Computed values

[VASP (PBEsol with hybrid band edges)] Nb-doped MoSe2 (10^18 cm⁻³) grown at 900 °C with an anion share of 0.65: base-10 logarithm of the hole concentration per cm³ = 17.32, acceptor ionization energy = 0.147 eV, solid solubility as log10(atoms/cm³) = 20.56, supersaturation Δμ = -1.16 eV